Computed values

We ran DFT-r2SCAN on BaCaMg$_2$ in P4/mmm and found that its ε″ (interband, 0.5 eV) is 88, its ε″ (interband, 0.75 eV) is 33, its ε″ (interband, 1 eV) is 17, its ε″ (interband, 1.25 eV) is 10, its ε″ (interband, 1.5 eV) is 9.4 and its ε″ (interband, 2 eV) is 12.

When Al$_2$PuCmO$_6$ in Cm is calculated with DFT-HSE06, the computed direct band gap is 3.12 eV.

When Pd$_3$Bi$_2$Sb$_2$ in C2/m is calculated with DFT-r2SCAN, the real permittivity ε′ at 633 nm is -12 and the imaginary relative permittivity (2nk) at 633 nm is 20.

We ran DFT-HSE06 on CsCd$_4$As$_3$ in P4/mmm and found that its computed direct band gap is 0.84 eV and its computed band gap including spin-orbit coupling is 0.76 eV.

We ran DFT-r2SCAN on CdNiIO$_6$ in P-31c and found that its Bader partial charge averaged over Cd sites is 1.47 e, its Bader partial charge averaged over Ni sites is 1.48 e, its Bader partial charge averaged over I sites is 3.59 e and its Bader partial charge averaged over O sites is -1.09 e.

We ran r2SCAN+U on BaFe(AsO4)2 in C2/m and found that its ΔE to next VB (same spin) is 0.11 eV.

We ran DFT-r2SCAN on La$_2$Cu$_2$Sn in Cmmm and found that its second-order elastic constant C$_{44}$ is 28.1 GPa, its second-order elastic constant C$_{55}$ is 16.6 GPa and its second-order elastic constant C$_{66}$ is 33.7 GPa.

We ran r2SCAN+rVV10 on BaHfTe$_3$ in Pnma and found that its electron effective mass is 0.55 m_e.

When CrPd$_4$ in I4/m is calculated with DFT-r2SCAN, the volume is 14.8 Å³ per atom.

We ran DFT-r2SCAN on Ba$_2$Pt$_4$InGa$_3$ in P-4m2 and found that its In 5p orbital occupancy per atom is 2.0, its occupied In 5p band centre relative to E$_F$ is -3.51 eV, its Ga 4s orbital occupancy per atom is 1.4, its occupied Ga 4s band centre relative to E$_F$ is -6.46 eV, its Ga 4p orbital occupancy per atom is 2.2 and its occupied Ga 4p band centre relative to E$_F$ is -3.24 eV.

When Sc$_2$Mg$_3$Au$_2$Zn in P-4m2 is calculated with DFT-r2SCAN, the formation energy per atom is -0.51 eV per atom.

We ran DFT-HSE06 on Mg4MnO5 in C2/m and found that its computed electronic band gap is 4.12 eV.

We ran DFT-r2SCAN on Ba$_2$NiH$_6$ in Cmce and found that its splitting of the top two valence bands is 0.00 eV.

We ran DFT-r2SCAN on Ca$_2$Pt$_4$CuGa$_3$ in P-4m2 and found that its principal component of the electric field gradient at the calcium site is 1.45 ×10²¹ V/m², its electric field gradient asymmetry η at the calcium nucleus is 0.18, its Ca quadrupolar coupling constant C$_Q$ (absolute value) is 1.43 MHz, its highest Ca NQR frequency is 0.306 MHz, its principal component of the electric field gradient at the copper site is -0.36 ×10²¹ V/m² and its electric field gradient asymmetry η at the copper nucleus is 0.00.

We ran DFT-r2SCAN on Rb$_2$AlH$_5$ in P4/mmm and found that its computed electronic band gap is 2.68 eV.

We ran r2SCAN+rVV10 on KAc5S8 in I-4 and found that its Ac–S nearest-neighbor distance is 2.99 angstrom and its K–S nearest-neighbor distance is 3.13 angstrom.

We ran r2SCAN+U on Rb$_2$PdPu$_3$O$_{12}$ in R-3 and found that its Pu–O nearest-neighbor distance is 1.92 angstrom, its Pd–O nearest-neighbor distance is 1.98 angstrom and its Rb–O nearest-neighbor distance is 3.27 angstrom.

When ScTi$_2$NiCu$_2$Al$_3$ in Amm2 is calculated with DFT-r2SCAN, the volume is 15.0 Å³ per atom.

We ran r2SCAN+U+rVV10 on CsCuMn$_2$I$_8$ in P-3 and found that its density of states at the Fermi energy is 0.36 per eV per atom.

We ran r2SCAN+U+rVV10 shifted to the HSE06 gap on K6Fe3Br14 in P1 and found that its n$_∞$ is 1.82, its high-frequency dielectric constant ε$_∞$ is 3.30, its optical constant n at 589 nm is 1.92, its Δn (long-wavelength limit) is 0.013, its birefringence at 589 nm is 0.023 and its direct absorption onset at α = 1 μm⁻¹ is 2.47 eV.

We ran DFT-r2SCAN on Mg$_2$AgAl$_3$ in P6$_3$/mmc (remark: metallic, and in good metals electrons carry most of the heat) and found that its bulk-to-shear modulus ratio is 2.26, its speed of longitudinal sound waves is 5.73 km s⁻¹, its shear wave velocity is 3.03 km s⁻¹, its Debye sound velocity v$_D$ is 3.38 km s⁻¹, its T$_{Debye}$ is 384 K and its minimum lattice thermal conductivity is 0.95 W/m-K.

We ran DFT-r2SCAN on K$_4$Zn$_2$SnGe in Amm2 and found that its hydrostatic pressure coefficient of the energy gap is -33.0 meV/GPa, its computed band-gap deformation potential dE_g/d ln V is 0.56 eV, its computed change in the smallest direct energy gap per unit volumetric strain is 0.71 eV and its modulus of hydrostatic compression is 17.0 GPa.

We ran DFT-r2SCAN on CuAg$_8$In$_2$ in C2/m and found that its ε″ (interband, 0.5 eV) is 87, its ε″ (interband, 0.75 eV) is 44, its ε″ (interband, 1 eV) is 26, its ε″ (interband, 1.25 eV) is 14, its ε″ (interband, 1.5 eV) is 9.0 and its ε″ (interband, 2 eV) is 8.5.

We ran DFT-r2SCAN on MoCrRuPt in Pmmm and found that its Mo local moment is -0.65 μ_B, its Cr local moment is 2.47 μ_B, its Ru local moment is -0.17 μ_B and its Pt local moment is -0.06 μ_B.